Simulation summary

formula, space group, case, theory, electronic DOS in a window of about ±0.4 eV centered on the Fermi energy [states/eV per atom]
D022 Pd3In, -, "Bi atom occupying a Pd lattice site (site 2 of 2), on 1 of 24 sublattice sites", r²SCAN+SOC, 0.420
InSb-IV, "Cmcm, #63", "Ti atom occupying an In lattice site (site 1 of 2), on 1 of 12 sublattice sites", WC, 0.460
Pd1 Se2, "Pa-3, #205", "Lu atom occupying a Pd lattice site, on 1 of 8 sublattice sites", r²SCAN+D3(BJ)-ATM+SOC, 0.551
Ir1 Sn1, "P-3m1, #164", -, vdW-DF, 0.422
Se8 Sn1 Ta1 Ti2, "P3m1, #156", -, MS-B86bl, 0.320
In3S4, I41/amd, -, N12, 0.341
Cu1 Hf4 Si1, "P4/mcc, #124", "Zr atom occupying a Hf lattice site, on 1 of 16 sublattice sites", HSE06, 0.735
In3 Pd1 Pt12, "P4/mmm, #123", "Ge atom occupying an In lattice site (site 1 of 2), on 1 of 6 sublattice sites", r²SCAN+D3(BJ), 0.782